At the GGA-PBEsol level, a (111)-oriented surface of lanthanum hexaboride (LaB6) [No. 221] (d_slab = 11.9 Å) shows a surface energy of 1.80 J/m2.